Simulation summary

Compound	Space group	Functional	Result
Pa2N3Cl	C2/m	r2SCAN+rVV10	Pa 6d electron count per atom (filled states) 1.9; occupied Pa 6d band centre relative to the VBM -3.21 eV; Pa 5f electron count per atom (filled states) 1.6; occupied Pa 5f band centre relative to the VBM -1.38 eV; N 2p electron count per atom (filled states) 3.7; occupied N 2p band centre relative to the VBM -1.91 eV
Au8Ga2Sn	C2/m, monoclinic	r²SCAN	Sn 5s electron count per atom (filled states) 1.7; barycentre of the filled part of the Sn 5s band referenced to the Fermi energy -7.30 eV; Sn 5p electron count per atom (filled states) 2.8; barycentre of the filled part of the Sn 5p band referenced to the Fermi energy -4.09 eV
CaN2Sn3Sr6	Cmmm, orthorhombic	r²SCAN	Sn 5s electron count per atom (filled states) 1.7; barycentre of the filled part of the Sn 5s band referenced to the Fermi energy -6.79 eV; Sn 5p electron count per atom (filled states) 3.8; barycentre of the filled part of the Sn 5p band referenced to the Fermi energy -1.42 eV; N 2p electron count per atom (filled states) 4.9; barycentre of the filled part of the N 2p band referenced to the Fermi energy -1.53 eV
B2GdRu3	P6/mmm, hexagonal	r²SCAN	Gd 5d electron count per atom (filled states) 2.0; barycentre of the filled part of the Gd 5d band referenced to the Fermi energy -2.41 eV; Gd 4f electron count per atom (filled states) 7.1; barycentre of the filled part of the Gd 4f band referenced to the Fermi energy -4.63 eV; Ru 4d electron count per atom (filled states) 7.2; barycentre of the filled part of the Ru 4d band referenced to the Fermi energy -2.58 eV
C9H6O3W	P21/m, monoclinic	r2SCAN+rVV10	O 2p electron count per atom (filled states) 4.5; occupied O 2p band centre relative to the VBM -5.82 eV
InGaF4	C2/c	r²SCAN	Ga 4p electron count per atom (filled states) 0.6; occupied Ga 4p band centre relative to the VBM -6.36 eV; F 2p electron count per atom (filled states) 5.5; occupied F 2p band centre relative to the VBM -5.05 eV
Ag4S8SnY3	R-3m, rhombohedral	r²SCAN	Ag 4d electron count per atom (filled states) 9.9; barycentre of the filled part of the Ag 4d band referenced to the Fermi energy -3.59 eV; Y 4d electron count per atom (filled states) 1.8; Sn 5s electron count per atom (filled states) 1.6; barycentre of the filled part of the Sn 5s band referenced to the Fermi energy -6.40 eV; Sn 5p electron count per atom (filled states) 1.8
As4Co6Zn	P-6m2, hexagonal	r²SCAN	As 4p electron count per atom (filled states) 3.8; barycentre of the filled part of the As 4p band referenced to the Fermi energy -5.13 eV